compound, space group, case, theory, enthalpy with the I4/mmm phase taken as zero [meV/atom]
BaPd2As2, C2/m, pressure: 3 GPa, PET-OMat-S (machine-learned potential), -32.72